Simulation summary

HSE06 gives thiogallate-type Hg2GeSe4 a magnetic moment of 0.0 μ_B/atom.